Computed values

vdW-DF-cx predicts that tetragonal GdC₂ has an enthalpy of formation of -0.28 eV per atom. In experiments on it, the formation enthalpy is -25 kcal/mol (298 K).
G0W0@r2SCAN predicts that orthorhombic ZnGeN₂ in #33 (at the r²SCAN equilibrium geometry) has a theoretical minimum vertical gap between the valence and conduction bands of 3.47 eV. In the lab, it shows a band gap of 3.4 eV (direct).